First-principles data

Formula & Symmetry & Case & Method & Remark & Result \\
\hline
a-InGaZnO₄ at a low density of 5.24 g/cm³ & - & O atom (neighbours Ga at 1.84 Å (which has 4 O), Zn at 1.88 Å (3 O), In at 2.15 Å (5 O); 2.98 Å from the defect) at an O vacancy (charge +2; the missing O was bonded to 1 In, 1 Ga and 1 Zn; nearest metals In at 2.2 Å, Zn at 2.2 Å, Ga at 2.8 Å, Zn at 3.1 Å and In at 3.5 Å) & LAK on r2SCAN geometries & such values missed their lab check; a learned potential made the glass; includes a lasting rearrangement of the glass & ¹⁷O QCC (C_Q) 5.37 MHz; EFG asymmetry parameter η 0.28 \\
the gas-phase dissociative electron attachment e⁻ + CH3Br → CH2Br + H⁻ & - & - & PBE0-D3(BJ)//ωB97X-D3(BJ) & not checked against measurements & thermochemical threshold at 0 K 3.53 eV \\
beta-Ga₂O₃ & C2/m & substitutional Na impurity at the Ga site (Na_Ga), q = -2 defects on Ga(oct) sites at 1E20/cm³, excl. free-carrier scattering, directional avg. & r2SCAN + T-matrix and Boltzmann transport & this method missed its lab check on dopants that give free carriers & LTC at room temperature with the defect modelled solely by its mass difference ΔM 18.1 W m⁻¹ K⁻¹ \\
the aqueous cleavage of the B-O bond of BF2-OSi(OH)3 (a cluster model of borosilicate glass) by acid hydrolysis with H3O⁺ & - & 3 further explicit waters, etchant at 1 mol/L, an alternative to the lowest path found, associative path & r2SCAN-D4/SMD//B3LYP-D4 & this method missed its lab check; probably too high, as the hydronium must stay beside the bond & Gibbs energy of activation at 25 °C taken as the largest increase from the reactants or any preceding minimum 45.3 kJ/mol \\
NH₂- and NH-covered beta-phase Si₃N₄(0001) (6.0 and 6.0 per nm², respectively) & - & surface N atom (bonded to H and Si, and to Si of the adsorbate; donating an H bond to N; level with the adsorbate-free surface's top heavy atom) beside the adsorbed product of the step N-H* + SiH2I2 → N-SiH2I* + HI, 0.67 nm⁻² coverage & HSE06 ΔSCF on r2SCAN+rVV10 geometries & its lab check passed, but had no case like this; the product may have lower forms & binding energy Eb of the nitrogen 1s level with respect to the vacuum level of the surface without adsorbates (calibrated to one measured line) 401.57 eV; ΔEB(N 1s) relative to the substrate line 1.14 eV \\
reaction of H₂O₂ with SiH(GeH₃)₂(SiH₃) in water to give H₂O and SiH(GeH₃)(SiH₃)(OGeH₃) & - & 1 M undissociated species in pure water, implicit solvent only & ωB97M-V/SMD//B3LYP-D4 & checked against only a few measurements & ΔG at 25 °C -406.2 kJ/mol; ΔrE (electronic) -419.7 kJ/mol \\
amorphous indium gallium zinc oxide with an atomic ratio of In:Ga:Zn = 1:3:6 & - & O atom (of a hydroxyl; neighbours Zn at 2.03 Å (which has 4 O), Zn at 2.11 Å (5 O), In at 2.28 Å (5 O); H at 1.002 Å; 1.0 Å from the defect) at interstitial H (charge +1; as a hydroxyl; nearest metals Zn at 2.4 Å, Zn at 2.5 Å, Zn at 2.7 Å, Ga at 2.9 Å and In at 2.9 Å) & r2SCAN meta-GGA & such values missed their lab check; a learned potential made the glass & ¹⁷O QCC (C_Q) -3.77 MHz; EFG asymmetry parameter η 0.27 \\
bare Cu(111) & - & reaction Ru(EtCp)2 → C14H17Ru* + H* (by C-H scission; Ru(EtCp)2 = bis(ethylcyclopentadienyl)ruthenium) at a full inhibitor layer of acetylacetone (enol) (bound by Hacac → C5H7O2* + ½ H2; 2.7 per nm²), 1.48 nm² cell, gas at 10 Pa & transition-state theory on optB88-vdW//r2SCAN+rVV10 & not checked against measurements; an unconfirmed saddle; assumes that the H is carried off; the inhibitors move aside, over an unknown barrier; with estimated vibrations & log10 of the net rate per site in s⁻¹ at 150 °C, ignoring competing reactions -12.2; log10 of the net rate per site in s⁻¹ at 250 °C, ignoring competing reactions -10.0; log10 of the net rate per site in s⁻¹ at 350 °C, ignoring competing reactions -8.4 \\
HfSi2 & Cmcm & cleavage on the (010) plane, C49 structure, axes c < a < b, cut between atomic planes 1.55 Å apart, with Si outermost on both sides & RPBE on rescaled r2SCAN geometries & not checked against measurements & relaxed W_sep (1×1 cell, total for the two surfaces) 3.14 J m⁻²; unrelaxed work of separation (both surfaces combined) 3.26 J m⁻²; critical stress σc for rigid cleavage, estimated at the r²SCAN peak-stress opening 25.7 GPa \\
the gas-phase dissociative ionization e⁻ + MoH(CO) → Mo(CO)⁺ + H + 2 e⁻ & - & - & PBE0-D3(BJ)//ωB97X-D3(BJ) & not checked against measurements & thermochemical threshold at 0 K 9.14 eV \\
ZnF₂(110) & - & ligand transfer F* + AlCl(CH3)2 → Cl* + AlF(CH3)2, which hands Cl to a top Zn atom (originally bonded to 5 F), periodic surface cell, 1.65 nm² in area & transition-state theory on r2SCAN+rVV10 & this method missed its lab check on barriers; a higher saddle may lie on the way; a lower path may exist; the products lie above the transition state & log10 of the surface reaction rate constant in s⁻¹ at 150 °C, from the adsorbed state 7.8; log10 of the surface reaction rate constant in s⁻¹ at 250 °C, from the adsorbed state 8.6; log10 of the surface reaction rate constant in s⁻¹ at 350 °C, from the adsorbed state 9.2 \\
reaction Ru(EtCp)2* → Ru(EtCp)* + (EtCp)* on Ru(0001) precovered with 5.0 O per nm² & - & slab area 1.59 × 10⁻¹⁴ cm² per cell & harmonic transition-state theory on RPBE//rev-vdW-DF2 & a lower path, on which other bonds change too, may exist; the path may rise further; only an estimate, as no saddle converged; may be too fast, as any rise to the separated fragments isn't counted; the reactant is unbound in this method, so this means little & 200 °C forward rate constant, log10(k/s⁻¹) -8.1; 300 °C forward rate constant, log10(k/s⁻¹) -4.4; 400 °C forward rate constant, log10(k/s⁻¹) -1.8 \\
gas-phase dissociation Mo(NtBu)2Br → Mo(NtBu)2 + Br & - & - & r2SCAN-D4//ωB97X-D3(BJ) & not checked against measurements; a ground state's spin is unsure & energy required to break the bond at T = 0 K 4.24 eV \\
clean Si0.25Ge0.75(001)-2×1 & - & band of the bend of SiH bonded to two Ge and Si (2 modes per cell) at the reacting site after the step GeH4(g) → GeH3* + H* (at the two atoms of one dimer (bare Si and bare Si)), computational cell 2.5 nm² in area & r2SCAN+rVV10 & not checked against measurements; this method's intensities are noisy on Si and Ge, and weak ones by twofold or more; the product may have lower forms & IR intensity per cell with the field normal to the surface 0.5 km/mol \\
Al(CH3)ClF adsorbed on Al-terminated Al3Ti(110) & - & - & r2SCAN+rVV10//rev-vdW-DF2 & the same calculation in rev-vdW-DF2 missed its lab check on binding energies & harmonic ΔG_ads at 200 °C, 10 Pa -0.66 eV; harmonic ΔG_ads at 300 °C, 10 Pa -0.39 eV; harmonic ΔG_ads at 400 °C, 10 Pa -0.12 eV \\
SiCl transfer from adsorbed cyclo[CH(SiCl)CHCHCHCH] to the Si-terminated (011) surface of MnP-type RhSi (indexed with b < a < c) to leave adsorbed Cp & - & - & rev-vdW-DF2 & not checked against measurements & reaction energy with each species adsorbed separately 0.50 eV \\